DFT results

* Ru self-diffusion along the (10-12)[1-210] symmetric tilt grain boundary in hcp Ru: r2SCAN meta-GGA (remark: this method missed its lab check; may depend on the cell's width) migration energy of the Ru self-interstitial atom (SIA) in the [10-1-1] direction 1.32 eV